Computed values

Task: estimate the PBE result for a 2D sheet of TlI (biaxial strain ε_∥ = +0.5%).
Answer: lowest ω_opt(Γ) (< 0 if imaginary) 19.74 cm-1

Q: What does CHGNet 0.3.0 (machine-learned potential) give for SrCaZrCrO6 in Pmmm?
A: The lowest ω_opt(Γ) (< 0 if imaginary) is -177.8 cm-1.

Task: estimate the GFN1-xTB (tight binding) result for B20 CoSi (-0.5% biaxial strain parallel to (001)).
Answer: lowest ω_opt(Γ) (< 0 if imaginary) 166.7 cm-1

Task: estimate the SevenNet-l3i5 (machine-learned potential) result for CsPbIF2 in P4/mmm.
Answer: lowest ω_opt(Γ) (< 0 if imaginary) -110.8 cm-1

Task: estimate the PBEsol result for tetragonal GeO2.
Answer: lowest ω_opt(Γ) (< 0 if imaginary) 140.0 cm-1

Q: What does PBE give for LaHg2 in P6/mmm (-3% biaxial strain parallel to (0001))?
A: The lowest ω_opt(Γ) (< 0 if imaginary) is 39.49 cm-1.

Q: What does PBEsol give for GeSn2N4 in R3m?
A: The lowest ω_opt(Γ) (< 0 if imaginary) is 96.51 cm-1.

Task: estimate the SevenNet-l3i5 (machine-learned potential) result for AgCuCl2 in P4/mmm.
Answer: lowest ω_opt(Γ) (< 0 if imaginary) -104.5 cm-1

Q: What does MS2 give for A-La2O3?
A: The lowest ω_opt(Γ) (< 0 if imaginary) is 101.5 cm-1.

Q: What does MACE-MPA-0 (machine-learned potential) give for AgPt2YO4 in I4/mmm?
A: The lowest ω_opt(Γ) (< 0 if imaginary) is 43.32 cm-1.

Task: estimate the PBE result for SrPtSb in P-6m2 (+1.5% biaxial strain parallel to (0001)).
Answer: lowest ω_opt(Γ) (< 0 if imaginary) 71.72 cm-1

Q: What does rev-vdW-DF2 give for InGaSb2 in P3m1?
A: The lowest ω_opt(Γ) (< 0 if imaginary) is 30.29 cm-1.

Q: What does SevenNet-l3i5 (machine-learned potential) give for a 2D sheet of InSe?
A: The lowest ω_opt(Γ) (< 0 if imaginary) is 30.70 cm-1.

Task: estimate the LDA result for chalcopyrite AgInSe2.
Answer: lowest ω_opt(Γ) (< 0 if imaginary) 27.87 cm-1

Q: What does SevenNet-0 (machine-learned potential) give for La2PtSiO6 in P4/mmm?
A: The lowest ω_opt(Γ) (< 0 if imaginary) is -256.7 cm-1.

Q: What does PET-OMat-S (machine-learned potential) give for IrNiGeSi in Pmn2_1?
A: The lowest ω_opt(Γ) (< 0 if imaginary) is 83.03 cm-1.